Simulation summary

Cu2Ag2EuSrGe4 (C222) was studied in MACE-MPA-0 (machine-learned potential), where its transverse sound velocity vt of the polycrystalline aggregate equals 2.007 km s⁻¹ and its Debye temperature from elastic constants equals 244.7 K.